Calculated properties

Task: estimate the r2SCAN, against HSE06's band edges result for a H_i center in calcio-olivine (C2S).
Answer: donor ionization energy 2.20 eV, EA − EV 3.73 eV, ionisation energy of the defect's deepest level with respect to the closer band edge 2.20 eV and formation energy of interstitial H⁺ with the Fermi level at the valence band maximum (H2 gas reference) -1.81 eV

Q: What does r²SCAN give for monoclinic TmIrO4 (P21/c) (remark: 4f moments left out)?
A: The net spin moment is 0.00 Bohr magnetons per atom.

Q: What does r2SCAN, against HSE06's band edges give for an Al_i center in orthorhombic hafnium titanate (P21212)?
A: The ionisation energy of the defect's deepest level with respect to the closer band edge is 0.72 eV.

Task: estimate the r²SCAN result for the (111) face of tetragonal ZrAl2Ge (P4/mmm).
Answer: surface energy 0.73 J/m^2

Q: What does r2SCAN+rVV10 give for monoclinic Na12Cd7In (Cm)?
A: The mean surface energy of the equilibrium morphology is 0.39 J/m^2, the equilibrium crystal shape (ECS) flatness is 1.129, the elongation of the equilibrium crystal shape is 1.02, the equilibrium crystal shape (ECS) sphericity Ψ is 0.93 and the formation energy at a particle size of 5 nm is 0.037 eV atom⁻¹.

Q: What does r²SCAN give for tetragonal La4Sn2O (I4/mmm)?
A: The volumetric mass density is 6.39 g cm⁻³, the energy relative to the most stable decomposition products is 34 meV/atom, the cohesive energy (E_coh) is 5.06 eV atom⁻¹ and the DOS(EF) is 0.47 per eV per atom.

Q: What does HSE give for calcite lutetium borate (carriers: holes)?
A: The smallest eigenvalue of the HSE06 hole effective mass tensor is 1.41 m_e, the largest principal hole effective mass (HSE06) is 2.58 m_e, the assured HSE06 hole DOS effective mass is 3.93 m_e, the valence band complexity factor Nv*K* from HSE06 is 3.6, the assured valence-band Fermi surface complexity factor Nv*K* from HSE06 is 3.6 and the minimum same-k energy spacing between the topmost valence band and the next near the valence band maximum in HSE06 is 0.29 eV.

Q: What does HSE06+D3 give for orthorhombic InAl2N3 (Cmc21)?
A: The theoretical smallest direct band-gap energy Eg,dir is 3.71 eV, the theoretical band gap with SOC is 3.71 eV, the volumetric mass density is 5.06 g cm⁻³ and the energy relative to the most stable decomposition products is 7 meV/atom.

Task: estimate the GGA-PBEsol result for the (01-12) face of rhombohedral Co4AlGe3 (R3).
Answer: surface energy 1.89 J/m^2

Q: What does HSE give for hexagonal NaLaSb (P63/mmc)?
A: The theoretical Eg is 0.00 eV.

Task: estimate the r2SCAN+rVV10 result for interstitial Cu in Zn2TeSe (R3m).
Answer: partial atomic volume of a single added Cu atom 14.5 Å3 and Cu-induced change in net cell magnetic moment (one atom added) 0.00 μ_B

Task: estimate the r2SCAN+rVV10 result for Nb5Te2 (I4/mmm).
Answer: volume per atom 21.1 Å3/atom